{"compound": "KPb7Mo8O32", "space_group": "P-4, No. 81", "method": "r2SCAN meta-GGA", "theoretical density [g cm⁻³]": 6.44, "formation energy with respect to competing phases [meV per atom]": 19, "cohesive energy per atom [eV per atom]": 5.23, "electronic DOS g(EF) [per eV per atom]": 0.18}
{"compound": "CsCl-type LaTl", "system": "(110)-oriented surface", "method": "r2SCAN+rVV10", "E_surf [J/m²]": 0.94}
{"compound": "Pt7AuSb16", "space_group": "R-3, No. 148", "method": "r2SCAN+rVV10", "theoretical density [g cm⁻³]": 10.58, "formation energy with respect to competing phases [meV per atom]": 5, "cohesive energy per atom [eV per atom]": 4.27, "electronic DOS g(EF) [per eV per atom]": 0.19}
{"compound": "Ba2LuSi2O2S4F3", "space_group": "P4/mmm, No. 123", "method": "HSE06 hybrid DFT", "theoretical smallest direct gap [eV]": 4.05, "theoretical band gap with SOC [eV]": 4.01}